Simulation summary

ordered Sc0.25Ga0.75N [Cm, no. 8] by r2SCAN → calculated band gap 2.55 eV
Co3GeTa2 [P63/mmc, no. 194] by r2SCAN → maximum on-site magnetic moment 1.05 Bohr magnetons, magnetisation μ_0M 0.00 T, modulus of the electron spin polarization P(E_F) 0.00 %, ferromagnetic stabilization energy relative to the lowest competing magnetic order -7 meV per magnetic atom
(210)-oriented CsHg3Pt surface [Pm-3m, no. 221] by r2SCAN → electron work function 2.78 eV
(001)-oriented BaCsNbS4 surface [P21/m, no. 11] by r2SCAN → γ_surf 0.13 J/m^2